Simulation summary

According to HSE06 on r²SCAN geometries, an O atom (bonded to 3 In and 1 Ga at 1.89 to 2.52 Å) in glassy InGaZnO$_4$ (quenched sample no. 1, free of defects) (remark: such values missed their lab check; a learned potential made the glass) has a ¹⁷O NMR quadrupolar coupling parameter C_Q of 3.60 MHz.